Calculated properties

Formula & System & Theory & Remark & Result \\
\hline
Ge(111), with one H on each top Ge atom & etch step I(g) → I (on its neighbour Ge), with the surface's Ge-Ge (the named bond) parted, which frees GeI3 (the first reaction of I• near the Ge-Ge back bond of (*Ge)GeI3), 1.25 nm² cell & HSE06-D3(BJ)//r2SCAN+rVV10 with a ωB97M-V cluster correction & not checked against measurements; without the halogen atom's spin-orbit coupling & adsorption energy before reaction (negative if bound) -0.45 eV; reaction energy (from the separated reactants to the product) -0.88 eV \\
α-cristobalite SiO2(101) with 4.9 single silanols per nm² & reaction O-AlMeCl* + O3 → O-AlCl(CH2-OOOH)* (oxidant's insertion; following O-H* + AlMe2Cl → O-AlMeCl* + CH4; the grafted Al is bonded to one O and one OH of the surface), 1.63 nm² cell & rev-vdW-DF2//r2SCAN+rVV10 & not checked against measurements & adsorption energy before reaction (negative if bound) -0.34 eV; reaction energy (from the separated reactants to the product) -1.91 eV; reaction energy (from the separated reactants to the product, at the best site found) -2.10 eV \\
F/NH-terminated β-Si3N4(0001) (6.0 F/nm², 6.0 NH/nm²) & etch step (*N)SiF3 + HF(g) → *NH + SiF4(g) (HF breaking the last Si-N back bond; once the site has reacted with 2 HF), 1.50 nm² surface cell & rev-vdW-DF2//r2SCAN+rVV10 & not checked against measurements & adsorption energy before reaction (negative if bound) -0.30 eV; reaction energy (from the separated reactants to the separated products) -0.79 eV; reaction energy (from the separated reactants to the adsorbed products, before desorption) -0.99 eV; desorption energy of the gaseous product 0.20 eV \\
amorphous HfO2 with a surface OH concentration of 6.7 per nm² & reaction O-Hf(NEtMe)3* + H2O → O-Hf(NEtMe)2(OH)* + HNEtMe (co-reactant's ligand exchange; following O-H* + Hf(NEtMe)4 → O-Hf(NEtMe)3* + HNEtMe; the grafted Hf is bonded to two O and one OH of the surface), 1.19 nm² surface cell & HSE06-D3(BJ)//r2SCAN+rVV10 & not checked against measurements; one patch of a glass that a learned potential made; the reference surface relaxed to a lower form & adsorption energy before reaction (negative if bound) -0.72 eV; reaction energy (from the separated reactants to the separated products) -0.45 eV; reaction energy (from the separated reactants to the separated products, at the best site found) -0.54 eV; reaction energy (from the separated reactants to the adsorbed products, before desorption) -1.08 eV; desorption energy of the gaseous product 0.63 eV \\
Si(100)-(2×1) fully terminated by H–Si–Si–OH dimers, all oriented the same way along the row & reaction O-H* + Zr(NMe2)4 → O-Zr(NMe2)3* + HNMe2 (first ligand exchange), 1.18 nm² supercell & HSE06-D3(BJ)//r2SCAN+rVV10 with a ωB97M-V cluster correction & not checked against measurements & adsorption energy before reaction (negative if bound) -1.33 eV \\